First-principles data

PBEsol run on intermetallic MoPtPdNi [P4mm, tetragonal] finished: DOS within ~0.4 eV of EF = 0.904 states/eV per atom
SCAN+rVV10 run on intermetallic CaSc2Pt3 [P4/mmm, tetragonal], point defect Cd_Ca, on 1 of 4 sublattice sites finished: DOS within ~0.4 eV of EF = 0.446 states/eV per atom
r2SCAN run on Ni2PtF8 [C2/m], (001) surface, 12.5 Å film (remark: not the ground state) finished: surface energy γ = 0.23 J m⁻²
PBEsol run on titanium indium nitride (Ti3InN) [Pm-3m, cubic], point defect Ge_In, dopant: Ge, 25% finished: unit-cell parameter a = 4.128 Å, ΔV_atom/V_atom = -1.525 %
HISS run on Ta4Al2CN [P-3m1, trigonal], (11-20) surface, thickness t = 7.5 Å finished: calculated electronic band gap = 0.00 eV
rVV10 run on NbIr [P4/mmm], (101) surface, 4.6 Å film (remark: doubtful: the cells may differ in a second way, such as a distortion that only some of them made, so their differences needn't come from the stated change) finished: WF = 4.59 eV
MS0 run on strontium nickel antimonide (Sr3Ni4Sb4) [I-42m, tetragonal] finished: DOS within ~0.4 eV of EF = 0.577 states/eV per atom
HSE06 run on intermetallic HfTiCu [P4/nmm, tetragonal], (110) surface, thickness t = 10.8 Å (remark: doubtful: it includes the strain energy of another functional's geometry) finished: surface energy γ = 2.12 J m⁻²